DFT results

With HISS, we obtain for the (110) surface of V3Cr5 in P4/mmm (6.1 Å film) a vacuum work function of 4.90 eV. With HSE06, we obtain for the (11-20) surface of Ti2ZrMoC4 in R3m (7.8 Å film) a vacuum work function of 3.64 eV. With PBEsol, we obtain for the (100) ordered LaSe0.8S0.2 surface in I4/mmm (4.2-Å-thick slab) a vacuum work function of 2.58 eV. With HSE06, we obtain for the (100) intermetallic Nb2Fe surface in I4/mmm (6.2-Å-thick slab) a vacuum work function of 3.83 eV. Calculations on the (001) surface of NbSn in Cmcm (11.1 Å film) with r2SCAN+SOC yield a vacuum work function of 3.68 eV. With HSE06, we obtain for a (110) film of GdCu2In (about 9 Å thick) a vacuum work function of 3.44 eV. Calculations on the (110) surface of LaYInGa in F-43m (10.5 Å film) with optB88-vdW yield a vacuum work function of 3.43 eV. Calculations on a (100) thin film of intermetallic Sc2ZrIn (approximately 13 Å in thickness, {110}-oriented in the parent tetragonal frame, titanium in place of the outermost scandium) with PBEsol yield a vacuum work function of 3.74 eV. Calculations on the (10-11) intermetallic Cu7Al6 surface in R-3m (8.3-Å-thick slab) with r²SCAN yield a vacuum work function of 4.63 eV. With PBEsol, we obtain for the (100) AgIn2AsSe2 surface in I-4m2 (10.7-Å-thick slab) a vacuum work function of 4.72 eV. With HSE06, we obtain for the (110) intermetallic MgIrAgIn surface in F-43m (4.6-Å-thick slab) a vacuum work function of 3.99 eV. With r2SCAN+SOC, we obtain for the (001) intermetallic TaPt2 surface in I4/mmm (4.2-Å-thick slab) a vacuum work function of 5.39 eV. With HSE06, we obtain for the (010) intermetallic Y2PdAuAl4 surface in Amm2 (8.7-Å-thick slab) a vacuum work function of 4.05 eV. With PBEsol, we obtain for a (10-10) thin film of intermetallic TiTaAl (thickness ≈ 8 Å) a vacuum work function of 3.97 eV. With r²SCAN, we obtain for the (001) surface of Ti3VC3 in Cmcm (10.8 Å film) a vacuum work function of 4.01 eV. Calculations on the (001) surface of HfAs in Cmcm (17.5 Å film) with r²SCAN yield a vacuum work function of 3.27 eV. With HISS, we obtain for a (010) thin film of intermetallic Mg2Zn3Al2 (~10 Å thick, indexed on the ordered crystal's axes, outermost Mg replaced by Ag) (remark: doubtful) a vacuum work function of 4.41 eV. With r²SCAN, we obtain for the (110) intermetallic Sc5Ru4Au surface in P4/mmm (4.5-Å-thick slab) a vacuum work function of 3.35 eV. With vdW-DF-cx, we obtain for the (110) intermetallic AuAl surface in P4/nmm (10.0-Å-thick slab) a vacuum work function of 4.46 eV. Calculations on a (010) film of Ba3SnCl2 (about 10 Å thick (on the ordered crystal's own axes)) with PBEsol yield a vacuum work function of 2.38 eV. Calculations on the (0001) surface of TaNi3 in R-3m (6.4 Å film) with PBEsol yield a vacuum work function of 5.00 eV. Calculations on the (110) intermetallic Pd4NiAl5 surface in P4/mmm (8.5-Å-thick slab) with r2SCAN+rVV10 yield a vacuum work function of 4.91 eV. Calculations on the (10-10) surface of Ti6In2N (titanium indium nitride) in P-3m1 (10.2-Å-thick slab) with r²SCAN yield a vacuum work function of 4.22 eV. Calculations on the (11-20) surface of Sn2Si7C in R3m (5.8 Å film) with LDA yield a vacuum work function of 4.90 eV.